DFT results

* acetic acid adsorbed on α-cristobalite SiO2(101) with 2.4 OSiMe3 and 2.4 OH per nm², coverage 0.61 per nm², reacted: C3H7O2 (with CH3 from the surface, on Si): ωB97M-V//r2SCAN+rVV10 (remark: not checked against measurements; one of several forms of this termination; other products may be lower) energy change on reactive adsorption of the gas-phase molecule (negative if exothermic) -1.28 eV